Calculated properties

Within r2SCAN+rVV10, Tl2Zn3SeS4 (R3m) is found to have a magnetic moment per atom of 0.0 Bohr magnetons per atom.
NbO2Br (P4/nmm) was studied in r2SCAN+rVV10, where its magnetic moment per atom equals 0.0 Bohr magnetons per atom.
Within r²SCAN, Rb2TiNF3 (Imm2) is found to have a magnetic moment per atom of 0.0 Bohr magnetons per atom.
Within HSE, Lu2Cu2HgSe5 (R3m) is found to have a magnetic moment per atom of 0.0 Bohr magnetons per atom.
Within r²SCAN, Ra2BiF7 (Cm) is found to have a magnetic moment per atom of 0.0 Bohr magnetons per atom.
Within r²SCAN, La2CI (P6_3/mmc) is found to have a magnetic moment per atom of 0.0 Bohr magnetons per atom.
NaLi3I4 (Pmn21) was studied in r2SCAN+rVV10, where its magnetic moment per atom equals 0.0 Bohr magnetons per atom.
InSnSeCl (Pmn2_1) was studied in rev-vdW-DF2, where its magnetic moment per atom equals 0.0 Bohr magnetons per atom.
SnCl3 (P31c) was studied in r2SCAN+rVV10, where its magnetic moment per atom equals 0.0 Bohr magnetons per atom.
HfRhGe (P-62m) was studied in r²SCAN, where its magnetic moment per atom equals 0.0 Bohr magnetons per atom.
Mg2Zn2Mo5N9 (R3m) was studied in GGA-PBEsol, where its magnetic moment per atom equals 0.0 Bohr magnetons per atom.
Within HSE, ZnSiN2 (Pmc2_1) is found to have a magnetic moment per atom of 0.0 Bohr magnetons per atom.
Within r2SCAN+rVV10, NaBaCu2As2 (P-3m1) is found to have a magnetic moment per atom of 0.0 Bohr magnetons per atom.
Na3Ag3Sb2 (R-3m) was studied in r2SCAN+rVV10, where its magnetic moment per atom equals 0.0 Bohr magnetons per atom.
Li3ZnMoO5 (P-1) was studied in r²SCAN, where its magnetic moment per atom equals 0.0 Bohr magnetons per atom.
Within r²SCAN, BeAuScS3 (P3m1) is found to have a magnetic moment per atom of 0.0 Bohr magnetons per atom.
Within r²SCAN, LiTl2 (I4/mmm) is found to have a magnetic moment per atom of 0.0 Bohr magnetons per atom.
KSCN (Pbcm) was studied in r²SCAN, where its magnetic moment per atom equals 0.0 Bohr magnetons per atom.
Na2Ca3Al2F14 (I213) was studied in r²SCAN, where its magnetic moment per atom equals 0.0 Bohr magnetons per atom.
Pd2OCl2 (I4_1/amd) was studied in rev-vdW-DF2, where its magnetic moment per atom equals 0.0 Bohr magnetons per atom.
Within r2SCAN+rVV10, CsTlGe2I6 (R3) is found to have a magnetic moment per atom of 0.0 Bohr magnetons per atom.
Within r²SCAN, RbHClF (Cm) is found to have a magnetic moment per atom of 0.0 Bohr magnetons per atom.
Na2SnP2 (Cmc2_1) was studied in r2SCAN+rVV10, where its magnetic moment per atom equals 0.0 Bohr magnetons per atom.
Within r2SCAN+rVV10, Li2CeBr6 (C2/m) is found to have a magnetic moment per atom of 0.0 Bohr magnetons per atom.